Simulation summary

RbAg4As2 (P63/mmc)
functional: r²SCAN+rVV10
net spin moment: 0.00 μ_B/atom

CsGaCl4 (Ccce)
functional: DFT (PBE)
net spin moment: 0.00 μ_B/atom

SnAu₂SrS₄ (I222, no. 23)
functional: vdW-DF-cx
net spin moment: 0.00 μ_B/atom

ZrTiF6 (Fm-3m)
functional: r²SCAN+rVV10
net spin moment: 0.00 μ_B/atom

Fe₄Na₃As₄ (P4mm, no. 99)
functional: DFT (r2SCAN)
net spin moment: 0.00 μ_B/atom

MnTcTi₂ (Fm3̄m, no. 225)
functional: DFT (PBEsol)
net spin moment: 0.00 μ_B/atom

InCrCl3 (C2/c)
functional: r²SCAN+U
net spin moment: 0.80 μ_B/atom

Rb2CrO3 (Pbcn)
functional: r²SCAN+U
remark: the magnetic order is undecided
net spin moment: 0.33 μ_B/atom

MoCoSr₂O₆ (P2₁/c, no. 14)
functional: r²SCAN+U
net spin moment: 0.00 μ_B/atom

Na₆Cu₉P₈O₃₂ (P1̄, no. 2)
functional: DFT (r2SCAN)
remark: the magnetic order is undecided
net spin moment: 0.02 μ_B/atom

Mn₂Na₇Cl₉F₂ (C2/m, no. 12)
functional: r²SCAN+U
net spin moment: 0.00 μ_B/atom

In₂LiF₇ (Aem2, no. 39)
functional: DFT (r2SCAN)
net spin moment: 0.00 μ_B/atom

sulvanite-type NbCu₃S₄
functional: r²SCANh
net spin moment: 0.00 μ_B/atom

Cr₂AcLaO₆ (P4₂/mnm, no. 136)
functional: r²SCAN+rVV10
net spin moment: 0.00 μ_B/atom

Ga₂Au₂Ca (I4/mmm, no. 139)
functional: DFT (r2SCAN)
net spin moment: 0.00 μ_B/atom

MnCo3Ge2 (Immm)
functional: DFT (r2SCAN)
net spin moment: 1.03 μ_B/atom

NaSiH3 (Cm)
functional: DFT (r2SCAN)
net spin moment: 0.00 μ_B/atom

ScKSi₂O₆ (C2/c, no. 15)
functional: DFT (PBE)
net spin moment: 0.00 μ_B/atom

MnFeGeO4 (Cmc21)
functional: r²SCAN+U
remark: the magnetic order is undecided
net spin moment: 0.57 μ_B/atom

Fe₁₇Lu₂ (R3̄m, no. 166)
functional: DFT (r2SCAN)
net spin moment: 2.26 μ_B/atom
experiment: Fe17Lu2 (phase not stated): saturation moment per atom 1.83 μB (4.2 K)

NiCr2Te4 (C2/m)
functional: DFT (PBE)
net spin moment: 0.00 μ_B/atom

Zr₃In₂Lu₂O₁₂ (P1, no. 1)
functional: DFT (r2SCAN)
net spin moment: 0.00 μ_B/atom

Pb₂InNa (P4/mmm, no. 123)
functional: DFT (r2SCAN)
net spin moment: 0.00 μ_B/atom

CoVP₂ (P3̄m1, no. 164)
functional: DFT (r2SCAN)
net spin moment: 0.00 μ_B/atom

Co₂Ta₃Si₃ (Cmcm, no. 63)
functional: DFT (PBE)
net spin moment: 0.00 μ_B/atom

GdPd (Pm-3m)
functional: DFT (r2SCAN)
net spin moment: 0.00 μ_B/atom

Pm2Ac3AsS3 (P3m1)
functional: DFT (r2SCAN)
remark: 4f moments left out; the magnetic order is undecided
net spin moment: 0.15 μ_B/atom

Ge₂HS₄Cl (P1, no. 1)
functional: r²SCAN+D4
net spin moment: 0.00 μ_B/atom

NiCuF₆ (R32, no. 155)
functional: r²SCAN+U
net spin moment: 0.12 μ_B/atom

HgRb₂Br₄ (P2₁, no. 4)
functional: r²SCAN+rVV10
net spin moment: 0.00 μ_B/atom

ReCr₃Hf₂ (P6₃/mmc, no. 194)
functional: DFT (r2SCAN)
net spin moment: 0.02 μ_B/atom

CuGe₂N₃ (Cmc2₁, no. 36)
functional: DFT (r2SCAN)
net spin moment: 0.00 μ_B/atom